According to RPBE on rescaled r²SCAN geometries, a freestanding NW (wire axis ∥ [100], D = 1.85 nm) of Al1 Ir1 in Pm-3m (60-atom Al30Ir30 repeat unit) has a density of states at the Fermi level of 0.359 states/(eV atom). At the r2SCAN level, an unsupported (111) film with a thickness of 1.08 nm, made of rhodium monosilicide in P213 (asymmetric slab of 16 atomic layers, Rh-terminated top surface cut 0.81 Å above the next Si layer) shows a density of states at the Fermi level of 0.512 states/(eV atom). According to PBEsol, randomly placed Cl atoms on N sites in TiN in Fm-3m (5.8 per 100 lattice sites, or 12% of the N sites) has a density of states at the Fermi level of 0.46 states/(eV atom). According to LDA on PBEsol geometries, vacancies created by randomly removing Ti atoms in titanium monoaluminide in P4/mmm (5.9 defects per 100 lattice sites, i.e. 12% of the Ti sublattice) (remark: a cell changed shape, which a film might not allow) has a density of states at the Fermi level of 0.90 states/(eV atom). At the r²SCAN on PBEsol geometries level, Si randomly substituted for Cr in trichromium silicide in Pm-3n (6.2 defects per 100 lattice sites, i.e. 8% of the Cr sublattice) shows a density of states at the Fermi level of 0.68 states/(eV atom). According to RPBE on rescaled r²SCAN geometries, a free-standing 0.4 nm thick (110) film of NiAl in Pm-3m (2 atomic layers) has a density of states at the Fermi level of 0.741 states/(eV atom). According to r2SCAN, a free-standing 1.09 nm diameter [100] nanowire of NiSi in Pnma (40 atoms per repeat, as Ni20Si20) (remark: partly reconstructed from the ideal cut) has a density of states at the Fermi level of 0.316 states/(eV atom). According to r²SCAN on PBEsol geometries, Ge randomly substituted for Si in moly disilicide in I4/mmm (3.2 defects per 100 lattice sites, i.e. 5% of the Si sublattice) has a density of states at the Fermi level of 0.066 states/(eV atom). According to PBEsol, amorphous Al2Sc (melt-quenched) (remark: a learned potential made the glass) has a density of states at the Fermi level of 0.66 states/(eV atom) and an energy above the Fd-3m crystal of 0.209 eV/atom. According to RPBE on rescaled r²SCAN geometries, an unsupported (110) film with a thickness of 4.01 nm, made of molybdenum in Im-3m (number of atomic layers N = 18) has a density of states at the Fermi level of 0.668 states/(eV atom). According to PBEsol, Al randomly substituted for V in vanadium trialuminide in I4/mmm (6.2 point defects per 100 sites of the D0₂₂ lattice, corresponding to 25% of the vanadium sites) has a density of states at the Fermi level of 0.37 states/(eV atom). According to LDA on PBEsol geometries, a random distribution of interstitial oxygen in titanium monosilicide in Pnma (3.1 for every 100 atomic sites of the perfect crystal) has a density of states at the Fermi level of 0.35 states/(eV atom). At the r²SCAN on PBEsol geometries level, a random distribution of interstitial oxygen in elemental ruthenium in P63/mmc (6.2 for every 100 atomic sites of the perfect crystal) shows a density of states at the Fermi level of 0.76 states/(eV atom). At the r2SCAN level, an unsupported (110) film with a thickness of 2.32 nm, made of rhodium aluminide in Pm-3m (number of atomic layers N = 11) shows a density of states at the Fermi level of 0.243 states/(eV atom). At the PBEsol level, chemical (antisite) disorder in Al1 Mo3 in Pm-3n (S_LRO = 0.75, versus 1 for the ordered crystal and 0 for random site occupancy) shows a density of states at the Fermi level of 0.57 states/(eV atom) and an energy above the perfect crystal of 0.108 eV/atom. According to PBEsol, randomly placed Si vacancies in CoSi2 in Fm-3m (2.9 per 100 lattice sites, or 4% of the Si sites) has a density of states at the Fermi level of 0.36 states/(eV atom). At the PBEsol level, vacancies created by randomly removing C atoms in titanium(IV) carbide in Fm-3m (2.9 defects per 100 lattice sites, i.e. 6% of the C sublattice) shows a density of states at the Fermi level of 0.17 states/(eV atom). At the r²SCAN on PBEsol geometries level, chemical (antisite) disorder in Al3 Ru2 in I4/mmm (S_LRO = 0.50, versus 1 for the ordered crystal and 0 for random site occupancy) (remark: run without spin, though such a defect may be magnetic; a cell changed shape, which a film might not allow) shows a density of states at the Fermi level of 0.46 states/(eV atom) and an energy above the perfect crystal of 0.297 eV/atom. According to PBEsol on rescaled r²SCAN geometries, a freestanding NW (wire axis ∥ [110], D = 0.43 nm) of zirconium(III) nitride in Fm-3m (4-atom Zr2N2 repeat unit) has a density of states at the Fermi level (broadened, with the Fermi level inside its gap) of 0.0462 states/(eV atom). According to r²SCAN on PBEsol geometries, W36Si54N10 with an amorphous structure (liquid-quenched) (remark: a learned potential made the glass) has a density of states at the Fermi level of 0.35 states/(eV atom). At the r2SCAN level, a free-standing 0.45 nm thick (112) film of NbAs in I41md (4 atomic layers, unlike faces with the top one Nb-terminated) shows a density of states at the Fermi level (broadened, with the Fermi level inside its gap) of 0.0155 states/(eV atom). At the r2SCAN level, an unsupported (100) film with a thickness of 1.16 nm, made of iridium in Fm-3m (6 atomic planes, ordered array of 6.7 N adatoms per nm² on the upper surface) (remark: the adsorbed layer is unstable against desorbing as molecules) shows a density of states at the Fermi level (per atom of the conductor) of 1.14 states/(eV atom). At the RPBE on rescaled PBEsol geometries level, a free-standing 0.84 nm diameter [111] nanowire of CoAl in Pm-3m (24 atoms per repeat, as Al12Co12) shows a density of states at the Fermi level of 0.824 states/(eV atom). At the PBEsol + non-self-consistent spin-orbit coupling on rescaled r²SCAN geometries level, a freestanding NW (wire axis ∥ [110], D = 0.63 nm) of elemental tantalum in Im-3m (8 atoms per unit cell) (remark: functionals differ widely on its moments; its moments gain little, and may vanish with more k-points) shows a density of states at the Fermi level of 1.12 states/(eV atom). According to PBEsol on rescaled r²SCAN geometries, a freestanding NW (wire axis ∥ [10-10], D = 0.83 nm) of tungsten monocarbide in P-6m2 (26-atom W13C13 repeat unit) has a density of states at the Fermi level of 0.419 states/(eV atom). According to r2SCAN, an unsupported (111) film with a thickness of 0.71 nm, made of gold in Fm-3m (number of atomic layers N = 3) has a density of states at the Fermi level of 0.305 states/(eV atom). According to LDA on PBEsol geometries, a random distribution of interstitial nitrogen in elemental rhodium in Fm-3m (2.9 for every 100 atomic sites of the perfect crystal) has a density of states at the Fermi level of 1.3 states/(eV atom). At the PBEsol + non-self-consistent spin-orbit coupling on rescaled r²SCAN geometries level, an unsupported (10-10) film with a thickness of 0.56 nm, made of molybdenum monophosphide in P-6m2 (asymmetric slab of 4 atomic layers, P-terminated top surface) shows a density of states at the Fermi level of 0.561 states/(eV atom). According to r2SCAN, an unsupported (0001) film with a thickness of 0.22 nm, made of osmium in P63/mmc (thickness of 1 atomic plane) (remark: the relaxation wasn't fully converged; magnetic here, unlike the bulk, perhaps spuriously; functionals differ widely on its moments; a lower magnetic state may have been missed) has a density of states at the Fermi level of 1.51 states/(eV atom). According to r²SCAN on PBEsol geometries, W45B30N25 with an amorphous structure (liquid-quenched) (remark: some light atoms bonded to each other; a learned potential made the glass) has a density of states at the Fermi level of 0.31 states/(eV atom). According to PBEsol, chemical (antisite) disorder in Rh2 Si1 in Pnma (S_LRO = 0.74, versus 1 for the ordered crystal and 0 for random site occupancy) (remark: the perfect host distorts too) has a density of states at the Fermi level of 0.76 states/(eV atom) and an energy above the perfect crystal of 0.189 eV/atom. According to PBEsol, a random distribution of interstitial oxygen in platinum monosilicide in Pnma (3.0 for every 100 atomic sites of the perfect crystal) (remark: the perfect host distorts too; many defects may have changed form on relaxing) has a density of states at the Fermi level of 0.23 states/(eV atom).